formula & system & functional & remark & 300 °C reverse rate constant per site at unit coverages, log10(k/s⁻¹) \\
\hline
reaction Rh(Cp)* + O* → Rh(cyclo[CCHCHCHCH])* + OH* on Rh(100) & - & harmonic transition-state theory on RPBE//rev-vdW-DF2 & an adsorbate's ring lies on the surface, and has nearly left its metal & 2.9 \\
the reaction SiH3SiH2SiH2* → SiH2SiH2* + SiH3* on Ni/Si-terminated NiSi(010) (axes b < a < c) & - & harmonic transition-state theory on optB88-vdW//rev-vdW-DF2 & the same calculation in rev-vdW-DF2 missed its lab check on barriers; a pose with a barely broken bond is lower & 5.0 \\
the reaction HCOOH* → CHOH* + O* on Ru(0001) precovered with 5.9 Cl per nm² & 1.02 nm² cell & harmonic transition-state theory on rev-vdW-DF2 & this method missed its lab check on clean surfaces' barriers; an adsorbed state may be short-lived & 5.2 \\
Si$_3$H$_8$* + I* → SiH$_3$SiH$_2$SiH$_2$* + HI* on ScSi(010) (axes c < a < b) with mixed Sc/Si termination & - & harmonic transition-state theory on optB88-vdW//rev-vdW-DF2 & the same calculation in rev-vdW-DF2 missed its lab check on barriers; an adsorbate has partly split; the path's real top is probably higher; only an estimate, as no saddle converged & 9.2 \\